Within DFT-HSE06, Cs2AgAsI6 (space group No. 225) is found to have a computed minimum direct band gap of 1.79 eV, a computed Eg^SOC of 0.68 eV and a computed minimum direct band gap with spin-orbit coupling of 1.49 eV.
Within DFT-r2SCAN, intermetallic NbPdGa (space group No. 107) is found to have a number of electrons in occupied 4p states per Ga atom of 2.2 and a band center ε_4p − EF of occupied Ga states of -3.94 eV.
Within DFT-r2SCAN, Sr2YRhO6 (strontium yttrium rhodium oxide) (space group No. 14) is found to have a second-order elastic constant C46 of 2.8 GPa.
intermetallic TaPd5Al4 (space group No. 123) was studied in DFT-r2SCAN, where its Ta 5d contribution to N(EF) in states per eV per Ta atom equals 1.12, its Pd 4d contribution to N(EF) in states per eV per Pd atom equals 0.24 and its Al 3p contribution to N(EF) in states per eV per Al atom equals 0.28.
Within DFT-r2SCAN, CuTiF6 (copper titanium fluoride) (space group No. 139) is found to have an ab-plane effective electron mass of 0.92 m₀.
CuSbF6 (space group No. 163) was studied in DFT-r2SCAN, where its Drude plasma frequency equals 0.57 eV, its root-mean-square Fermi velocity equals 1.32 ×10⁵ m/s, its ρ0 × λ equals 315 ×10⁻¹⁶ Ω m², its lowest plasma frequency ωp equals 0.56 eV, its maximum plasma frequency equals 0.58 eV and its ρλ product along the best axis equals 280 ×10⁻¹⁶ Ω m².
Within DFT-r2SCAN, Fe3Al2Ge3 (iron aluminum germanide) (space group No. 2) is found to have a density of states at the Fermi energy of 0.084 per eV per atom.
Within r2SCAN+rVV10, Rb3La2BiTe6 (space group C2/m) is found to have a size of the Bi NMR quadrupolar coupling CQ of 83.3 MHz and a highest-frequency Bi NQR line of 13.9 MHz.
Ba2Zn2Sb3 (barium zinc antimonide) (space group No. 12) was studied in r2SCAN+rVV10, where its computed band gap equals 0.00 eV.
Within DFT-HSE06, C16H10ClN3O2Zn (space group No. 11) is found to have a computed minimum direct band gap of 3.51 eV and a computed Eg^SOC of 3.37 eV.
Within r2SCAN+rVV10, CsBeCl3 (cesium beryllium chloride) (space group No. 12) is found to have a mean atomic volume of 27.4 Å3/atom.
Within r2SCAN+U, Li2CdCoF6 (space group R3) is found to have an electron effective mass for density of states calculations of 0.36 m₀, an effective density of states for electrons at T = 300 K of 5.5e+18 per cm³, an energy separation to the next conduction band of the same spin of 4.52 eV, an energy of the opposite-spin conduction band minimum above the CBM of 0.13 eV, a mh* of 49 m₀ and a density of states effective mass of holes of 28 m₀.
Within r2SCAN shifted to the HSE06 gap, K2UO2F4 (space group No. 12) is found to have a refractive index extrapolated to infinite wavelength of 1.58, a high-frequency dielectric constant of 2.49, a refractive index at a wavelength of 589 nm of 1.59, a static electronic birefringence of 0.175, a double refraction for 589 nm light of 0.180 and an Abbe coefficient of 60.
CsLuCoSe3 (space group Cmcm) was studied in r2SCAN+rVV10, where its energy above hull (E_hull) equals 0.0 meV per atom, its E_coh equals 4.51 eV/atom and its crystal density equals 5.91 g/cm³.
Within DFT-r2SCAN, LiYbSb (space group Pnma) is found to have a bulk/shear modulus ratio of 1.26, a longitudinal wave velocity of 3.42 km/s, a S-wave velocity VS of 2.12 km/s, a mean acoustic wave velocity of 2.34 km/s, a Debye temperature of 242 K and a minimum phonon thermal conductivity of 0.52 W m-1 K-1.
MnSnS2 (manganese tin sulfide) (space group No. 166) was studied in DFT-HSE06, where its computed band gap equals 0.00 eV.